First-principles data

crystal	space group	theory	result
SbAs₃	No. 25	DFT-r2SCAN	interband part of Im ε(ω) at a photon energy of 3 eV 25; interband part of Im ε(ω) at a photon energy of 5 eV 8.0
SrMgPd₂Ga₂	No. 164	DFT-r2SCAN	interband part of Im ε(ω) at a photon energy of 0.5 eV 27; interband part of Im ε(ω) at a photon energy of 0.75 eV 30; interband part of Im ε(ω) at a photon energy of 1 eV 28; interband part of Im ε(ω) at a photon energy of 1.25 eV 15; interband part of Im ε(ω) at a photon energy of 1.5 eV 12; interband part of Im ε(ω) at a photon energy of 2 eV 15